Simulation summary

crystal  space group  theory  volume [Å³ per atom]
monoclinic Sr17Cu18AgP18  C2, No. 5  HSE06  20.7
ZrTaN  P3m1  r²SCAN  14.7
rhombohedral Li7TaO6  R3, No. 146  r²SCAN  9.2
monoclinic Na2CeCu2Te4  C2/m, No. 12  r2SCAN+rVV10  27.3
orthorhombic Pb5Bi3  Amm2, No. 38  r2SCAN+rVV10  31.6
Hg2CdTe2Se  Imm2  r2SCAN+rVV10  32.6
monoclinic Ag12Zn12In11RuSe36  Cm, No. 8  r2SCAN+rVV10  25.5
orthorhombic Li2BaGa3  Cmcm, No. 63  r²SCAN  21.1
trigonal Mg5Nb4O15  P-3c1, No. 165  r²SCAN  11.1
hexagonal RbMo3Te3  P6_3/m, No. 176  r2SCAN+rVV10  27.6
Nd2AgSe  Cmcm  r2SCAN+rVV10  26.7
tetragonal Zr3Ge2  P4/mbm, No. 127  r²SCAN  19.5